At the detailed balance with unit sticking on optB88-vdW//rev-vdW-DF2 level, SiH3CH3 adsorbed on W(110) (remark: the same calculation in rev-vdW-DF2 missed its lab check on binding energies) shows a log10 of the thermal desorption rate constant k_des in s⁻¹ at 200 °C of -11.2, a log10 of the thermal desorption rate constant k_des in s⁻¹ at 300 °C of -6.4 and a log10 of the thermal desorption rate constant k_des in s⁻¹ at 400 °C of -3.0. According to r2SCAN meta-GGA, Si3Ge (P-4m2) with Al on 6.25% of the Ge sites (7.5×10²⁰ cm⁻³) (ordered alloy, periodic array of neutral dopants, at the undoped r2SCAN lattice, no spin-orbit coupling) (remark: the same calculation in HSE06 missed its lab check) has a c-axis optical mass m*_opt (undoped host, rigid bands, same hole concentration) of 0.343 m0 and a hole optical effective mass perpendicular to c from the rigid bands of the pristine host at equal carrier density of 0.344 m0. According to r2SCAN meta-GGA, an O atom (neighbours Ga at 1.78 Å (which has 3 O), Zn at 1.96 Å (4 O), Zn at 2.02 Å (4 O); 3.41 Å from the defect) at an O vacancy (charge +2; the missing O was bonded to 1 In, 1 Ga and 2 Zn; nearest metals Zn at 2.4 Å, In at 2.5 Å, Zn at 2.7 Å, Zn at 2.9 Å and Ga at 3.0 Å) in amorphous 1:1:2 indium-gallium-zinc oxide (remark: such values missed their lab check; a learned potential made the glass; includes a lasting rearrangement of the glass) has an electric quadrupole coupling constant C_Q of the O-17 nucleus of 4.77 MHz and an EFG asymmetry parameter η of 0.64. According to HSE06-D3(BJ)//r2SCAN+rVV10, the reaction O-H* + Hf(MeCp)2Me(OMe) → O-Hf(MeCp)2Me* + MeOH (Hf(MeCp)2Me(OMe) = methoxo(methyl)bis(methylcyclopentadienyl)hafnium) on model native oxide of W: a-WO3, 4.1 OH nm⁻² (1.46 nm² cell) (remark: not checked against measurements; one patch of a glass that a learned potential made) has an energy of the adsorbed products relative to the separated reactants of -1.62 eV, an energy of the separated products relative to the separated reactants of -1.15 eV and a desorption energy E_des of the gas-phase product of 0.47 eV.